Relaxed structures from a DFT study of Fe on Ga's site at the As core of the Frank partial of vacancy type in GaAs (F-43m)

They can include metastable forms and reference structures, such as a clean host or a free molecule. Learned potentials proposed many of the starting structures, and made any amorphous part.

The defect in the dipole's cell (As308FeGa307, net moment 5 μB), relaxed in r2SCAN:
616
Lattice="21.3215 -21.2769 -1.8854 20.0624 21.2769 1.9412 0 0 16.0337" pbc="T T T"
As 23.968 -11.875 0.049
Ga 26.288 -11.042 0.028
As 26.292 -8.584 0.031
Ga 28.54 -7.619 0.007
As 33.07 -7.461 0.03
Ga 7.868 -6.633 0.043
As 21.709 -5.308 0.049
As 28.514 -5.21 0.02
Ga 24.01 -4.544 0.038
As 7.922 -4.162 0.031
Ga 30.557 -3.883 0.033
As 35.28 -3.738 0.049
Ga 10.286 -3.6 -0.031
Ga 3.353 -2.956 0.03
As 24.103 -2.11 0.035
Ga 29.544 -1.701 0.034
Ga 26.366 -1.225 0.02
As 3.496 -0.471 0.043
As 37.708 -0.356 0.048
As 19.104 -18.343 0.091
Ga 21.491 -17.579 0.093
As 21.581 -15.116 0.072
Ga 23.938 -14.338 0.06
Ga 16.944 -14.1 0.076
As 17 -11.634 0.07
Ga 19.345 -10.946 0.064
Ga 12.429 -10.4 0.077
As 19.378 -8.496 0.06
As 12.446 -7.944 0.089
Ga 21.701 -7.753 0.05
Ga 14.813 -7.384 0.059
Ga 35.273 -6.265 0.05
As 14.846 -4.951 0.061
Ga 17.191 -4.316 0.063
Ga 37.638 -2.853 0.054
As 17.241 -1.896 0.081
Ga 19.557 -1.169 0.062
Ga 12.725 -0.564 0.112
As 12.533 1.736 0.988
Ga 9.481 7.553 1.778
As 7.36 6.182 1.938
As 14.091 7.647 1.922
As 9.537 10.015 1.872
As 16.306 11.021 1.949
Ga 11.686 11.327 1.91
Ga 27.46 -14.291 2.035
As 27.474 -11.79 2.039
Ga 29.69 -10.632 2.012
As 29.763 -8.167 2.029
Ga 25.151 -7.768 2.038
Ga 31.894 -6.79 2.038
As 25.153 -5.317 2.039
Ga 27.412 -4.389 2.024
As 31.89 -4.278 2.038
As 4.505 -3.834 2.032
Ga 6.895 -3.164 2.033
Ga 34.055 -2.937 2.046
As 27.729 -1.957 2.027
Ga 22.995 -1.248 2.043
As 7.174 -0.651 2.023
As 34.064 -0.307 2.04
Ga 4.813 0.317 2.021
Ga 31.873 0.993 2.029
As 22.985 1.179 2.038
As 16.178 1.361 2.005
Ga 25.293 1.953 2.028
Ga 18.474 2.085 2.043
As 4.969 2.819 2.011
As 32.155 3.476 2.02
Ga 7.375 3.608 2.018
Ga 34.539 4.032 2.023
As 25.3 4.36 2.02
As 18.535 4.516 2.043
Ga 27.645 4.928 2.018
Ga 20.823 5.3 2.023
As 34.649 6.519 2.012
As 27.724 7.362 2.003
As 20.843 7.74 1.991
Ga 30.102 7.866 2.006
Ga 23.158 8.48 1.995
Ga 16.336 8.579 1.962
As 30.123 10.324 1.998
As 23.188 10.924 1.981
Ga 25.527 11.607 1.988
Ga 18.612 11.863 1.963
As 25.565 14.056 1.977
As 18.636 14.32 1.954
Ga 20.976 15.104 1.965
As 21.044 17.564 1.958
As 22.678 -18.407 2.102
Ga 17.935 -17.49 2.094
As 25.117 -15.148 2.067
As 18.061 -15.011 2.08
Ga 20.422 -14.277 2.077
As 20.478 -11.813 2.067
As 13.546 -11.333 2.07
Ga 22.814 -11.045 2.055
Ga 15.898 -10.713 2.073
As 22.841 -8.587 2.051
As 15.922 -8.263 2.073
As 8.959 -7.564 2.054
Ga 18.268 -7.617 2.064
Ga 11.308 -6.96 2.063
As 18.294 -5.18 2.065
As 11.324 -4.475 2.07
Ga 20.609 -4.451 2.056
Ga 13.732 -4.108 2.067
As 20.688 -2.015 2.055
As 13.709 -1.711 2.085
Ga 16.078 -1.044 2.069
Ga 38.949 0.454 2.051
Ga 13.99 5.253 2.134
As 11.569 4.734 2.555
As 12.731 1.502 3.46
As 10.848 6.879 3.666
Ga 12.897 8.274 3.906
As 12.892 10.708 3.922
As 15.148 14.247 3.942
As 17.502 17.597 3.948
As 19.968 20.876 3.949
Ga 26.276 -11.041 4.044
As 26.283 -8.582 4.045
As 12.448 -7.934 4.044
Ga 28.517 -7.587 4.025
As 33.075 -7.472 4.041
As 28.501 -5.188 4.035
Ga 24.014 -4.546 4.045
Ga 30.555 -3.881 4.039
As 35.28 -3.738 4.048
Ga 3.353 -2.959 4.028
As 24.105 -2.112 4.048
Ga 29.543 -1.699 4.02
Ga 19.559 -1.163 4.05
Ga 26.369 -1.23 4.042
As 3.501 -0.475 4.001
Ga 1.161 0.397 3.996
As 30.533 0.499 4.037
Ga 35.357 0.515 4.036
As 26.398 1.15 4.04
Ga 21.846 2.019 4.036
Ga 15.047 2.113 4.017
As 35.615 3.047 4.031
Ga 3.748 3.652 3.997
As 28.735 4.119 4.041
As 21.913 4.452 4.034
Ga 31.123 4.481 4.036
Ga 24.22 5.192 4.04
Ga 17.432 5.347 4.044
As 31.209 6.939 4.016
Ga 33.573 7.483 4.019
As 24.27 7.622 3.999
As 17.439 7.779 3.986
Ga 26.61 8.277 3.986
Ga 19.735 8.586 3.996
As 26.641 10.711 3.986
As 19.748 11.034 3.974
Ga 29.015 11.253 3.999
Ga 15.131 11.769 3.951
Ga 22.075 11.797 3.982
As 22.12 14.254 3.972
Ga 24.473 14.97 3.983
Ga 17.466 15.128 3.955
Ga 19.871 18.399 3.957
As 19.105 -18.344 4.102
Ga 21.492 -17.583 4.107
As 21.579 -15.119 4.085
Ga 23.936 -14.342 4.075
Ga 16.942 -14.105 4.082
As 23.961 -11.877 4.062
As 17 -11.64 4.074
Ga 19.346 -10.948 4.071
Ga 12.435 -10.389 4.059
As 19.38 -8.498 4.066
Ga 21.703 -7.755 4.057
Ga 14.813 -7.367 4.083
Ga 7.856 -6.636 4.059
Ga 35.275 -6.266 4.056
As 21.713 -5.31 4.056
As 14.838 -4.93 4.092
Ga 17.186 -4.313 4.066
As 7.897 -4.164 4.063
Ga 37.637 -2.851 4.062
As 17.243 -1.891 4.053
Ga 12.701 -0.8 4.148
As 37.707 -0.354 4.053
As 19.542 1.266 4.071
As 8.543 2.613 4.053
As 15.171 4.505 4.093
Ga 10.265 -3.646 4.178
Ga 8.244 0.11 4.15
Ga 11.007 3.099 4.285
As 10.345 -1.23 4.821
Ga 28.612 1.828 4.796
Ga 9.558 7.322 5.791
As 9.599 9.872 5.833
As 7.346 6.146 5.903
As 13.995 7.527 5.94
Ga 11.686 11.307 5.925
Ga 27.492 -14.311 6.05
As 27.488 -11.805 6.037
Ga 29.717 -10.67 5.958
As 29.774 -8.191 6.003
Ga 25.149 -7.763 6.05
Ga 31.892 -6.785 6.037
Ga 27.411 -4.381 6.043
As 31.889 -4.271 6.044
As 4.468 -3.849 6.042
As 27.748 -1.953 6.042
Ga 22.973 -1.258 6.049
As 34.124 -0.337 6.048
Ga 4.663 0.338 6.032
Ga 31.932 0.873 6.038
As 22.937 1.169 6.038
Ga 25.217 1.913 6.031
As 4.947 2.821 6.003
As 32.152 3.413 6.029
Ga 7.369 3.6 6.025
Ga 34.524 4.022 6.034
As 25.341 4.342 6.025
Ga 27.671 5.062 6.023
Ga 20.808 5.292 6.04
As 34.647 6.511 6.025
As 27.709 7.46 6.01
As 20.857 7.735 5.997
Ga 30.105 7.886 6.014
Ga 16.251 8.517 5.98
Ga 23.168 8.481 6.002
As 30.131 10.339 6.006
As 23.188 10.923 5.989
As 16.283 10.979 5.961
Ga 25.531 11.586 5.996
Ga 18.592 11.843 5.974
As 25.56 14.039 5.99
As 18.627 14.306 5.963
Ga 20.969 15.096 5.972
As 21.042 17.559 5.962
As 22.689 -18.406 6.116
Ga 17.933 -17.489 6.102
As 25.135 -15.148 6.076
As 18.057 -15.009 6.089
Ga 20.418 -14.275 6.086
As 20.476 -11.812 6.076
As 13.535 -11.313 6.077
Ga 22.811 -11.042 6.066
Ga 15.896 -10.727 6.078
As 22.84 -8.584 6.062
As 15.923 -8.283 6.075
As 8.972 -7.572 6.061
Ga 18.267 -7.623 6.07
Ga 11.357 -7.091 6.077
As 25.153 -5.312 6.051
As 18.289 -5.187 6.067
As 11.41 -4.664 6.085
Ga 20.604 -4.458 6.06
Ga 13.746 -4.014 6.102
Ga 6.835 -3.167 6.065
Ga 34.07 -2.953 6.053
As 20.662 -2.024 6.06
As 13.859 -1.572 6.148
Ga 16.207 -1.031 6.081
As 6.922 -0.637 6.087
Ga 38.958 0.452 6.059
As 16.063 1.371 6.12
Ga 18.392 2.109 6.072
As 18.508 4.535 6.068
Ga 13.899 5.081 6.079
As 12.104 3.447 6.404
As 10.382 -1.188 7.346
Ga 28.61 1.83 7.27
As 10.704 6.863 7.85
Ga 12.831 8.2 7.938
As 12.875 10.662 7.936
Ga 26.288 -11.041 8.045
As 26.292 -8.583 8.048
Ga 28.54 -7.618 8.024
As 33.07 -7.457 8.049
As 28.514 -5.209 8.037
As 7.914 -4.17 8.049
Ga 10.278 -3.618 7.987
Ga 3.352 -2.956 8.048
Ga 29.544 -1.7 8.05
Ga 26.367 -1.225 8.035
Ga 8.333 0.207 7.967
Ga 1.158 0.398 8.036
As 30.53 0.501 8.036
As 26.395 1.155 8.027
As 19.574 1.258 8.043
Ga 21.869 2.016 8.049
As 8.585 2.822 8.05
As 35.615 3.045 8.038
Ga 3.767 3.652 8.008
As 28.734 4.124 8.011
As 21.924 4.45 8.037
Ga 31.122 4.482 8.017
Ga 24.227 5.192 8.013
As 31.209 6.94 8.017
Ga 33.569 7.497 8.023
As 24.27 7.622 8.011
As 17.448 7.779 7.981
Ga 26.609 8.274 8.032
Ga 19.742 8.584 7.991
As 26.638 10.707 8.011
As 19.749 11.031 7.98
Ga 29.009 11.249 8.009
Ga 15.111 11.756 7.957
Ga 22.073 11.793 7.989
As 15.142 14.242 7.951
As 22.11 14.247 7.98
Ga 24.459 14.958 7.987
Ga 17.463 15.127 7.963
As 17.504 17.599 7.955
Ga 19.877 18.402 7.965
As 19.992 20.88 7.957
As 19.103 -18.343 8.108
Ga 21.49 -17.579 8.111
As 21.581 -15.116 8.089
Ga 23.938 -14.337 8.077
Ga 16.944 -14.1 8.093
As 23.968 -11.874 8.066
As 16.999 -11.634 8.086
Ga 19.345 -10.946 8.079
Ga 12.429 -10.402 8.094
As 19.378 -8.496 8.075
As 12.445 -7.947 8.106
Ga 21.701 -7.753 8.066
Ga 14.814 -7.39 8.076
Ga 7.864 -6.639 8.06
Ga 35.274 -6.264 8.068
As 21.709 -5.308 8.065
As 14.849 -4.959 8.078
Ga 24.01 -4.543 8.054
Ga 17.195 -4.328 8.077
Ga 30.557 -3.883 8.05
As 35.28 -3.737 8.066
Ga 37.638 -2.852 8.072
As 24.104 -2.109 8.05
As 17.25 -1.911 8.097
Ga 19.564 -1.172 8.079
Ga 12.705 -0.599 8.115
As 3.494 -0.471 8.061
As 37.709 -0.356 8.066
Ga 35.358 0.513 8.061
As 15.114 4.522 8.119
Ga 17.39 5.349 8.078
Ga 14.955 2.119 8.214
Ga 10.726 4.36 8.181
As 12.603 1.735 8.877
Ga 9.47 7.57 9.807
As 14.095 7.653 9.941
As 9.533 10.027 9.894
Ga 11.686 11.331 9.93
Ga 29.688 -10.628 10.035
As 29.762 -8.164 10.049
Ga 27.411 -4.388 10.041
As 4.505 -3.834 10.05
As 27.729 -1.956 10.044
As 7.172 -0.651 10.042
Ga 4.812 0.318 10.039
Ga 31.872 0.993 10.045
Ga 25.297 1.953 10.046
As 4.97 2.819 10.03
As 32.154 3.477 10.037
Ga 7.379 3.607 10.041
Ga 34.539 4.032 10.04
As 25.3 4.361 10.038
Ga 27.645 4.928 10.035
Ga 20.828 5.303 10.04
As 7.359 6.184 9.957
As 34.649 6.519 10.029
As 27.723 7.361 10.021
As 20.846 7.743 10.007
Ga 30.102 7.866 10.024
Ga 23.16 8.481 10.012
Ga 16.339 8.584 9.979
As 30.123 10.323 10.015
As 23.187 10.924 9.998
As 16.308 11.025 9.966
Ga 25.527 11.605 10.005
Ga 18.613 11.866 9.98
As 25.562 14.053 9.994
As 18.636 14.322 9.971
Ga 20.976 15.104 9.982
As 21.043 17.564 9.975
As 22.678 -18.407 10.12
Ga 17.935 -17.49 10.111
As 25.117 -15.148 10.085
As 18.06 -15.011 10.097
Ga 20.421 -14.276 10.094
Ga 27.458 -14.29 10.053
As 20.477 -11.812 10.083
As 27.473 -11.789 10.057
As 13.546 -11.334 10.088
Ga 22.814 -11.044 10.072
Ga 15.898 -10.714 10.091
As 22.841 -8.586 10.068
As 15.922 -8.264 10.092
Ga 25.151 -7.767 10.055
As 8.959 -7.565 10.072
Ga 18.27 -7.621 10.082
Ga 11.308 -6.962 10.081
Ga 31.894 -6.788 10.057
As 25.152 -5.316 10.055
As 18.296 -5.185 10.083
As 11.325 -4.478 10.087
Ga 20.61 -4.453 10.073
As 31.89 -4.277 10.056
Ga 13.735 -4.114 10.083
Ga 6.894 -3.165 10.052
Ga 34.055 -2.937 10.063
As 20.693 -2.017 10.072
As 13.712 -1.719 10.095
Ga 22.998 -1.249 10.06
Ga 16.09 -1.077 10.088
As 34.064 -0.307 10.056
Ga 38.949 0.454 10.068
As 22.991 1.179 10.056
As 16.266 1.313 10.077
Ga 18.53 2.094 10.067
As 18.542 4.523 10.057
Ga 13.997 5.26 10.148
As 11.573 4.746 10.571
As 12.761 1.497 11.392
As 10.848 6.884 11.683
Ga 12.898 8.276 11.922
As 12.892 10.709 11.942
Ga 28.515 -7.585 12.044
Ga 3.353 -2.959 12.046
Ga 29.542 -1.698 12.033
As 3.501 -0.475 12.019
Ga 1.161 0.397 12.014
Ga 15.067 2.098 12.019
As 35.615 3.047 12.048
Ga 3.748 3.651 12.014
As 31.209 6.939 12.033
Ga 33.573 7.483 12.036
As 24.271 7.623 12.017
As 17.441 7.779 12.001
Ga 26.61 8.277 12.004
Ga 19.736 8.586 12.013
As 26.641 10.711 12.003
As 19.749 11.034 11.991
Ga 29.015 11.252 12.016
Ga 15.131 11.769 11.969
Ga 22.075 11.797 11.999
As 15.148 14.247 11.96
As 22.12 14.254 11.989
Ga 24.473 14.97 12
Ga 17.466 15.128 11.973
As 17.502 17.597 11.965
Ga 19.87 18.399 11.975
As 19.967 20.876 11.966
As 19.105 -18.344 12.118
Ga 21.492 -17.583 12.124
As 21.579 -15.119 12.101
Ga 23.935 -14.342 12.092
Ga 16.942 -14.105 12.099
As 23.96 -11.877 12.079
As 17 -11.64 12.092
Ga 26.274 -11.041 12.062
Ga 19.345 -10.948 12.089
Ga 12.436 -10.388 12.077
As 26.282 -8.581 12.062
As 19.379 -8.498 12.085
As 12.448 -7.933 12.062
Ga 21.703 -7.755 12.075
As 33.075 -7.473 12.059
Ga 14.812 -7.366 12.102
Ga 7.858 -6.634 12.076
Ga 35.275 -6.267 12.074
As 21.712 -5.31 12.075
As 28.5 -5.186 12.053
As 14.839 -4.928 12.112
Ga 24.014 -4.545 12.063
Ga 17.19 -4.324 12.089
As 7.902 -4.16 12.08
Ga 30.554 -3.88 12.057
As 35.28 -3.738 12.065
Ga 37.637 -2.851 12.079
As 24.105 -2.112 12.067
As 17.252 -1.906 12.074
Ga 19.564 -1.166 12.066
Ga 26.369 -1.23 12.06
As 37.707 -0.354 12.07
As 30.533 0.5 12.054
Ga 35.357 0.515 12.053
As 26.397 1.151 12.06
As 19.562 1.264 12.099
Ga 21.861 2.018 12.061
As 8.566 2.615 12.068
As 28.735 4.118 12.058
As 15.18 4.495 12.102
As 21.914 4.452 12.052
Ga 31.122 4.48 12.053
Ga 24.22 5.192 12.058
Ga 17.436 5.346 12.06
Ga 10.27 -3.638 12.193
Ga 12.713 -0.782 12.153
Ga 8.249 0.114 12.166
Ga 11.05 3.078 12.281
As 10.355 -1.218 12.829
Ga 28.612 1.828 12.815
Ga 9.563 7.318 13.813
As 7.348 6.146 13.919
As 9.6 9.868 13.852
Ga 11.686 11.306 13.944
Ga 29.717 -10.672 13.975
As 29.774 -8.193 14.02
Ga 4.667 0.338 14.048
As 4.953 2.821 14.017
As 32.152 3.413 14.046
Ga 7.378 3.6 14.035
As 25.341 4.342 14.044
Ga 27.67 5.062 14.041
As 34.647 6.511 14.043
As 13.999 7.523 13.955
As 27.709 7.46 14.028
As 20.856 7.733 14.014
Ga 30.105 7.886 14.031
Ga 16.253 8.514 13.996
Ga 23.168 8.481 14.019
As 30.131 10.339 14.024
As 23.188 10.922 14.006
As 16.284 10.977 13.978
Ga 25.532 11.586 14.013
Ga 18.592 11.842 13.991
As 25.562 14.04 14.007
As 18.627 14.305 13.98
Ga 20.969 15.096 13.989
As 21.042 17.559 13.979
As 22.69 -18.406 14.131
Ga 17.933 -17.489 14.119
As 25.135 -15.149 14.092
As 18.057 -15.009 14.106
Ga 20.417 -14.276 14.103
Ga 27.492 -14.313 14.065
As 20.475 -11.812 14.094
As 27.488 -11.806 14.053
As 13.536 -11.313 14.094
Ga 22.81 -11.042 14.083
Ga 15.896 -10.726 14.096
As 22.839 -8.584 14.08
As 15.923 -8.281 14.094
Ga 25.149 -7.762 14.067
As 8.974 -7.569 14.077
Ga 18.267 -7.623 14.09
Ga 11.358 -7.085 14.094
Ga 31.891 -6.786 14.054
As 25.152 -5.312 14.068
As 18.29 -5.188 14.092
As 11.412 -4.657 14.102
Ga 20.604 -4.458 14.079
Ga 27.411 -4.38 14.061
As 31.889 -4.272 14.061
Ga 13.746 -3.999 14.119
As 4.47 -3.849 14.059
Ga 6.837 -3.164 14.081
Ga 34.07 -2.953 14.07
As 20.661 -2.024 14.08
As 27.747 -1.952 14.061
Ga 22.972 -1.259 14.068
Ga 16.212 -1.015 14.088
As 6.927 -0.635 14.103
As 34.124 -0.337 14.065
Ga 38.957 0.452 14.076
Ga 31.932 0.872 14.055
As 22.94 1.168 14.065
As 16.037 1.387 14.146
Ga 25.219 1.912 14.054
Ga 18.375 2.102 14.082
Ga 34.524 4.022 14.051
As 18.505 4.53 14.085
Ga 13.921 5.075 14.094
Ga 20.805 5.29 14.058
As 13.862 -1.553 14.164
As 12.156 3.408 14.413
Ga 28.612 1.83 15.289
As 10.4 -1.165 15.356
As 10.718 6.825 15.86
Ga 8.341 0.21 15.982
As 26.397 1.155 16.048
Ga 3.768 3.652 16.022
As 28.734 4.124 16.028
Ga 31.123 4.482 16.034
Ga 24.225 5.191 16.03
As 31.209 6.94 16.034
Ga 33.569 7.497 16.04
As 24.269 7.622 16.029
As 17.442 7.77 15.998
Ga 12.828 8.189 15.952
Ga 26.609 8.275 16.049
Ga 19.738 8.577 16.008
As 12.875 10.653 15.951
As 26.638 10.708 16.028
As 19.747 11.027 15.997
Ga 29.01 11.251 16.026
Ga 15.11 11.752 15.973
Ga 22.072 11.79 16.006
As 15.141 14.239 15.968
As 22.11 14.246 15.997
Ga 24.46 14.959 16.004
Ga 17.462 15.125 15.98
As 17.503 17.598 15.972
Ga 19.877 18.402 15.982
As 19.992 20.88 15.973
Ga 1.159 0.398 16.052
As 30.531 0.5 16.054
Ga 35.358 0.513 16.078
As 19.555 1.261 16.062
Ga 21.854 2.016 16.069
As 8.585 2.818 16.063
As 35.615 3.044 16.055
As 21.921 4.449 16.055
As 15.111 4.479 16.149
Ga 17.384 5.336 16.099
Fe 14.816 2.097 16.164
Ga 10.75 4.301 16.196
